Calculated properties

| Crystal | Space group | Functional | Mean bond length at the Sc site for 2-fold coordination [angstrom] |
|---|---|---|---|
| Zr5ScVTe2 | Amm2 | r²SCAN | 2.684 |